First-principles data

When a Ba2InN(130) slab (space group Cmcm) is calculated with r²SCAN+rVV10, the γ_surf is 0.47 J/m2. We ran r2SCAN on a Sc2TiO5(10-2) slab (space group P2_1/c) and found that its γ_surf is 0.98 J/m2.